Calculated properties

At the SOGGA level, RuCu (space group P-6m2) (remark: doubtful: it includes the strain energy of another functional's geometry) shows a ΔE_f of 0.36 eV/atom.